Calculated properties

non-crystalline SiO$_{2}$ with 4.1 surface OH per nm², reaction O-H* + O-SiH3* → (O)2SiH2* + H2 (later ligand exchange; following O-H* + SiH3(NiPr2) → O-SiH3* + HNiPr2; the grafted Si is bonded to one O of the surface), slab model with a 1.45 nm² lateral cell
functional: r2SCAN+rVV10
remark: one patch of a glass that a learned potential made
lower-bound estimate of the transition structure's imaginary frequency: 997 1/cm

(110)-oriented silicon in which every top surface atom carries one F atom, etch step (*Si)SiF3 + *Si-F → *Si-*Si + SiF4(g) (SiF4 leaving, with a neighbour's F; once the site has reacted with 2 F2), simulation box with 1.25 nm² in-plane area
functional: r2SCAN+rVV10
remark: the saddle covers only a later part of the step; so low a frequency is only rough
TS imag. freq. (lower limit): 66 1/cm